Relaxed structures from a DFT study of P(CH3)3 adsorbed on Al/Cu-terminated θ-CuAl2(101)

They can include metastable forms and reference structures, such as a clean host or a free molecule. Learned potentials proposed many of the starting structures, and made any amorphous part.

A slab (Al48C3Cu24H9P), relaxed in rev-vdW-DF2 with the first 30 atoms held:
85
Lattice="12.0884 0 0 -3.0221 11.6434 0 0 0 25" pbc="T T F"
Al 3.979 2.763 6
Al 10.023 2.763 6
Al 0.957 6.644 6
Al 7.001 6.644 6
Al -2.065 10.525 6
Al 3.979 10.525 6
Cu 0 1.254 6.348
Cu 6.044 1.254 6.348
Cu 3.022 5.135 6.348
Cu 9.066 5.135 6.348
Cu 0 9.016 6.348
Cu 6.044 9.016 6.348
Al 0.957 3.626 6.696
Al 7.001 3.626 6.696
Al 3.979 7.507 6.696
Al 10.023 7.507 6.696
Al 0.957 11.388 6.696
Al 7.001 11.388 6.696
Al 2.065 1.235 7.896
Al 8.11 1.235 7.896
Al -0.957 5.116 7.896
Al 5.088 5.116 7.896
Al 2.065 8.997 7.896
Al 8.11 8.997 7.896
Cu 3.022 3.607 8.244
Cu 9.066 3.607 8.244
Cu 0 7.488 8.244
Cu 6.044 7.488 8.244
Cu 3.022 11.369 8.244
Cu 9.066 11.369 8.244
Al 5.068 2.078 8.588
Al 11.13 2.098 8.589
Al 8.079 5.945 8.573
Al 2.043 5.961 8.59
Al -0.987 9.84 8.593
Al 5.075 9.837 8.61
Al 10.043 7.418 9.702
Al 6.995 11.383 9.698
Al 0.981 3.568 9.77
Al 7.01 3.56 9.756
Al 3.986 7.438 9.766
Al 0.966 11.324 9.756
Cu 3.008 2.034 10.146
Cu 9.048 2.056 10.125
Cu 6.02 5.908 10.147
Cu 3.003 9.799 10.145
Cu -0.01 5.912 10.151
Cu 9.03 9.813 10.174
Al 0.958 0.498 10.508
Al 6.994 0.511 10.483
Al 3.981 4.361 10.507
Al 10.05 4.353 10.499
Al 0.983 8.232 10.502
Al 7.003 8.214 10.502
Al 8.071 5.825 11.616
Al -0.977 9.745 11.583
Al 5.033 1.988 11.653
Al 11.062 1.971 11.67
Al 2.013 5.866 11.657
Al 5.008 9.776 11.656
Cu 9.128 8.117 11.932
Cu 3.04 0.411 12.036
Cu 9.046 0.447 11.985
Cu 0.023 4.279 12.042
Cu 6.059 4.293 12.039
Cu 3.045 8.181 12.046
Al 7.639 10.288 12.212
Al 1.653 2.484 12.346
Al 7.706 2.513 12.346
Al -1.352 6.351 12.341
Al 4.659 6.365 12.34
Al 1.663 10.267 12.341
P 7.942 9.926 14.616
H 8.175 7.524 14.801
H -1.773 9.495 14.824
H 6.469 8.027 14.92
H -2.127 11.24 14.903
C 7.494 8.268 15.237
C -2.461 10.246 15.238
H 10.149 0.462 15.289
H 5.827 10.894 15.288
C 6.877 11.07 15.561
H 7.559 8.239 16.335
H -2.442 10.201 16.338
H 7.013 10.922 16.643

A slab (Al48C3Cu24H9P), relaxed in rev-vdW-DF2 with the first 30 atoms held:
85
Lattice="12.0884 0 0 -3.0221 11.6434 0 0 0 25" pbc="T T F"
Al 3.979 2.763 6
Al 10.023 2.763 6
Al 0.957 6.644 6
Al 7.001 6.644 6
Al -2.065 10.525 6
Al 3.979 10.525 6
Cu 0 1.254 6.348
Cu 6.044 1.254 6.348
Cu 3.022 5.135 6.348
Cu 9.066 5.135 6.348
Cu 0 9.016 6.348
Cu 6.044 9.016 6.348
Al 0.957 3.626 6.696
Al 7.001 3.626 6.696
Al 3.979 7.507 6.696
Al 10.023 7.507 6.696
Al 0.957 11.388 6.696
Al 7.001 11.388 6.696
Al 2.065 1.235 7.896
Al 8.11 1.235 7.896
Al -0.957 5.116 7.896
Al 5.088 5.116 7.896
Al 2.065 8.997 7.896
Al 8.11 8.997 7.896
Cu 3.022 3.607 8.244
Cu 9.066 3.607 8.244
Cu 0 7.488 8.244
Cu 6.044 7.488 8.244
Cu 3.022 11.369 8.244
Cu 9.066 11.369 8.244
Al 5.075 2.074 8.611
Al 11.103 2.079 8.591
Al 2.045 5.959 8.588
Al 8.107 5.979 8.589
Al -0.979 9.842 8.589
Al 5.057 9.826 8.574
Al 6.994 3.621 9.696
Al 7.021 11.299 9.703
Al 0.966 3.562 9.756
Al 3.987 7.442 9.756
Al 10.047 7.448 9.77
Al 0.964 11.319 9.765
Cu 3.005 2.037 10.146
Cu -0.015 5.915 10.146
Cu 6.024 5.938 10.126
Cu 2.998 9.791 10.147
Cu 9.032 2.05 10.171
Cu 9.056 9.792 10.151
Al 0.987 0.467 10.502
Al 7.001 0.458 10.506
Al 3.971 4.392 10.483
Al 10.023 4.378 10.508
Al 0.958 8.243 10.507
Al 7.025 8.236 10.5
Al 11.115 1.981 11.576
Al 5.046 9.707 11.621
Al 5.016 2.017 11.66
Al 2.009 5.869 11.654
Al 8.039 5.853 11.667
Al -1.008 9.747 11.657
Cu 9.124 0.354 11.931
Cu 3.049 0.421 12.046
Cu 0.017 4.291 12.037
Cu 6.021 4.328 11.986
Cu 3.036 8.174 12.039
Cu 9.089 8.16 12.042
Al 7.663 2.551 12.208
Al 1.665 2.506 12.341
Al -1.371 6.363 12.348
Al 4.682 6.394 12.346
Al 1.638 10.246 12.34
Al 7.71 10.231 12.341
P 8.002 2.212 14.613
H 10.252 1.342 14.819
H 4.751 11.453 14.79
H 6.197 0.63 14.941
H 10.233 3.124 14.888
C 7.255 0.669 15.24
C 9.72 2.212 15.23
H 6.12 3.582 15.276
H 7.637 4.507 15.29
C 7.182 3.543 15.557
H 7.332 0.62 16.336
H 9.732 2.172 16.33
H 7.28 3.37 16.639

A slab (Al48C3Cu24H9P), relaxed in rev-vdW-DF2 with the first 30 atoms held:
85
Lattice="12.0884 0 0 -3.0221 11.6434 0 0 0 25" pbc="T T F"
Al 3.979 2.763 6
Al 10.023 2.763 6
Al 0.957 6.644 6
Al 7.001 6.644 6
Al -2.065 10.525 6
Al 3.979 10.525 6
Cu 0 1.254 6.348
Cu 6.044 1.254 6.348
Cu 3.022 5.135 6.348
Cu 9.066 5.135 6.348
Cu 0 9.016 6.348
Cu 6.044 9.016 6.348
Al 0.957 3.626 6.696
Al 7.001 3.626 6.696
Al 3.979 7.507 6.696
Al 10.023 7.507 6.696
Al 0.957 11.388 6.696
Al 7.001 11.388 6.696
Al 2.065 1.235 7.896
Al 8.11 1.235 7.896
Al -0.957 5.116 7.896
Al 5.088 5.116 7.896
Al 2.065 8.997 7.896
Al 8.11 8.997 7.896
Cu 3.022 3.607 8.244
Cu 9.066 3.607 8.244
Cu 0 7.488 8.244
Cu 6.044 7.488 8.244
Cu 3.022 11.369 8.244
Cu 9.066 11.369 8.244
Al 5.076 2.077 8.59
Al 11.127 2.089 8.594
Al 2.038 5.956 8.595
Al 8.079 5.952 8.585
Al 5.071 9.848 8.596
Al -0.972 9.86 8.582
Al 10.001 7.478 9.678
Al 0.955 3.573 9.801
Al 7.011 3.566 9.762
Al 3.99 7.448 9.76
Al 0.97 11.33 9.758
Al 7.015 11.331 9.76
Cu 3.017 2.036 10.129
Cu 9.05 2.044 10.139
Cu 6.028 5.924 10.147
Cu 3.007 9.804 10.146
Cu 9.051 9.813 10.148
Cu -0.014 5.896 10.171
Al 0.999 0.478 10.488
Al 7.01 0.493 10.504
Al 4.002 4.361 10.506
Al 10.04 4.38 10.52
Al 0.958 8.258 10.501
Al 6.995 8.269 10.502
Al 11.121 1.986 11.567
Al 2.053 5.882 11.609
Al 8.082 5.898 11.632
Al 5.039 1.994 11.65
Al -1.011 9.744 11.663
Al 5.038 9.767 11.656
Cu 3.053 0.408 12.04
Cu 9.097 0.441 12.036
Cu 6.076 4.312 12.038
Cu 3.047 8.186 12.035
Cu 9.036 8.222 12.037
Cu -0.029 4.355 12.235
Al -1.282 6.623 12.177
Al 1.722 2.523 12.278
Al 7.692 2.502 12.335
Al 4.703 6.407 12.345
Al 1.666 10.266 12.344
Al 7.697 10.295 12.354
P -0.446 4.411 14.479
H 9.231 4.146 14.658
H 9.698 5.854 14.845
H 11.254 2.047 14.908
C 9.969 4.823 15.114
H 0.475 6.585 15.067
H 0.876 2.476 15.16
H 1.696 5.296 15.2
C -0.159 2.808 15.326
C 0.647 5.553 15.406
H 9.941 4.709 16.208
H -0.346 2.91 16.405
H 0.458 5.486 16.488

A slab (Al48C3Cu24H9P), relaxed in rev-vdW-DF2 with the first 30 atoms held:
85
Lattice="12.0884 0 0 -3.0221 11.6434 0 0 0 25" pbc="T T F"
Al 3.979 2.763 6
Al 10.023 2.763 6
Al 0.957 6.644 6
Al 7.001 6.644 6
Al -2.065 10.525 6
Al 3.979 10.525 6
Cu 0 1.254 6.348
Cu 6.044 1.254 6.348
Cu 3.022 5.135 6.348
Cu 9.066 5.135 6.348
Cu 0 9.016 6.348
Cu 6.044 9.016 6.348
Al 0.957 3.626 6.696
Al 7.001 3.626 6.696
Al 3.979 7.507 6.696
Al 10.023 7.507 6.696
Al 0.957 11.388 6.696
Al 7.001 11.388 6.696
Al 2.065 1.235 7.896
Al 8.11 1.235 7.896
Al -0.957 5.116 7.896
Al 5.088 5.116 7.896
Al 2.065 8.997 7.896
Al 8.11 8.997 7.896
Cu 3.022 3.607 8.244
Cu 9.066 3.607 8.244
Cu 0 7.488 8.244
Cu 6.044 7.488 8.244
Cu 3.022 11.369 8.244
Cu 9.066 11.369 8.244
Al 5.059 2.079 8.591
Al 11.119 2.074 8.611
Al 2.063 5.979 8.589
Al 8.089 5.959 8.588
Al -0.987 9.826 8.573
Al 5.065 9.842 8.59
Al 0.95 3.621 9.697
Al 0.977 11.299 9.703
Al 7.011 3.562 9.756
Al 4.003 7.448 9.77
Al 10.031 7.442 9.756
Al 7.008 11.319 9.766
Cu 9.049 2.037 10.146
Cu -0.019 5.938 10.126
Cu 6.029 5.915 10.146
Cu 9.042 9.79 10.147
Cu 2.988 2.05 10.171
Cu 3.012 9.792 10.151
Al 0.957 0.457 10.505
Al 7.031 0.468 10.502
Al 3.979 4.378 10.508
Al 10.015 4.392 10.483
Al 0.982 8.236 10.5
Al 7.002 8.243 10.507
Al 5.071 1.981 11.577
Al -0.998 9.707 11.62
Al 11.059 2.016 11.66
Al 1.995 5.853 11.668
Al 8.054 5.869 11.654
Al 5.036 9.747 11.657
Cu 3.081 0.354 11.931
Cu 9.093 0.42 12.046
Cu -0.023 4.329 11.986
Cu 6.061 4.291 12.037
Cu 3.045 8.16 12.042
Cu 9.08 8.174 12.039
Al 1.615 2.548 12.209
Al 7.709 2.506 12.341
Al -1.362 6.394 12.346
Al 4.673 6.364 12.348
Al 1.667 10.231 12.341
Al 7.682 10.246 12.34
P 1.949 2.203 14.612
H 4.224 1.402 14.819
H -1.228 11.438 14.787
H 0.193 0.565 14.934
H 4.15 3.182 14.891
C 1.248 0.637 15.236
C 3.665 2.255 15.231
H 0.025 3.516 15.276
H 1.514 4.485 15.294
C 1.087 3.507 15.558
H 1.323 0.59 16.332
H 3.677 2.212 16.331
H 1.189 3.334 16.64

A slab (Al48C3Cu24H9P), relaxed in rev-vdW-DF2 with the first 30 atoms held:
85
Lattice="12.0884 0 0 -3.0221 11.6434 0 0 0 25" pbc="T T F"
Al 3.979 2.763 6
Al 10.023 2.763 6
Al 0.957 6.644 6
Al 7.001 6.644 6
Al -2.065 10.525 6
Al 3.979 10.525 6
Cu 0 1.254 6.348
Cu 6.044 1.254 6.348
Cu 3.022 5.135 6.348
Cu 9.066 5.135 6.348
Cu 0 9.016 6.348
Cu 6.044 9.016 6.348
Al 0.957 3.626 6.696
Al 7.001 3.626 6.696
Al 3.979 7.507 6.696
Al 10.023 7.507 6.696
Al 0.957 11.388 6.696
Al 7.001 11.388 6.696
Al 2.065 1.235 7.896
Al 8.11 1.235 7.896
Al -0.957 5.116 7.896
Al 5.088 5.116 7.896
Al 2.065 8.997 7.896
Al 8.11 8.997 7.896
Cu 3.022 3.607 8.244
Cu 9.066 3.607 8.244
Cu 0 7.488 8.244
Cu 6.044 7.488 8.244
Cu 3.022 11.369 8.244
Cu 9.066 11.369 8.244
Al 5.077 2.078 8.59
Al 11.127 2.09 8.593
Al 2.038 5.956 8.595
Al 8.079 5.952 8.585
Al 5.071 9.848 8.596
Al -0.972 9.86 8.582
Al 10 7.478 9.678
Al 0.955 3.573 9.801
Al 7.011 3.567 9.763
Al 3.99 7.448 9.761
Al 0.97 11.331 9.758
Al 7.015 11.331 9.76
Cu 3.017 2.037 10.13
Cu 9.05 2.045 10.139
Cu 6.028 5.925 10.147
Cu 3.007 9.804 10.146
Cu 9.051 9.813 10.148
Cu -0.014 5.896 10.17
Al 1 0.478 10.489
Al 7.01 0.494 10.504
Al 4.002 4.361 10.506
Al 10.04 4.382 10.52
Al 0.958 8.259 10.501
Al 6.995 8.269 10.502
Al 11.122 1.986 11.564
Al 2.053 5.883 11.609
Al 8.083 5.899 11.633
Al 5.04 1.995 11.651
Al -1.01 9.744 11.664
Al 5.038 9.768 11.656
Cu 3.053 0.408 12.041
Cu 9.097 0.442 12.036
Cu 6.076 4.313 12.039
Cu 3.047 8.186 12.035
Cu 9.037 8.223 12.037
Cu -0.032 4.356 12.235
Al -1.277 6.628 12.178
Al 1.722 2.524 12.28
Al 7.695 2.505 12.336
Al 4.703 6.408 12.346
Al 1.666 10.267 12.345
Al 7.697 10.295 12.354
P -0.448 4.404 14.48
H 9.219 4.251 14.67
H 11.154 2.053 14.881
H 9.77 5.931 14.882
H 0.794 2.408 15.136
C 9.993 4.884 15.132
H 0.567 6.53 15.086
H 1.735 5.191 15.194
C -0.227 2.78 15.307
C 0.7 5.488 15.412
H 9.966 4.754 16.224
H -0.409 2.877 16.388
H 0.516 5.415 16.494
